Calculated properties

DFT (r2SCAN) run on Lu2Se3 [#63] finished: mass per unit volume = 7.96 g/cm^3, cohesive energy E_c = 5.27 eV/atom
DFT (r2SCAN) run on Zr2H [#164] finished: total magnetic moment per atom = 0.00 Bohr magnetons per atom
DFT (r2SCAN) run on Na3Mo4O12 [#123] finished: mean atomic volume = 12.0 Å³ per atom
DFT (PBE) run on YB [R-3m] finished: ΔE_f = -0.40 eV/atom